Simulation summary

compound & system & functional & remark & adsorption energy for molecular (undissociated) adsorption, negative if favorable [eV] \\
\hline
amorphous SiO$_{2}$ surface with an OH density of 4.1 nm⁻² & bis(2,4-dimethylpentadienyl)ruthenium adsorbed on a full inhibitor layer of bis(dimethylamino)dimethylsilane (bound by SiMe2(NMe2)2 + H* → SiC4H12N* + C2H7N; 2.1 per nm²), less one molecule per cell,, 1.45 nm² cell & ωB97M-V//r2SCAN+rVV10 & not checked against measurements; one patch of a glass that a learned potential made; the reference layer relaxed to a lower form; the slab has a lower form & -0.88 \\